Q: What does PET-MAD-S 1.6 (machine-learned potential) give for AsAl3B2N6 (P3m1)?
A: The lowest Γ-point phonon frequency excluding acoustic modes (imaginary reported as negative) is 31.23 cm⁻¹.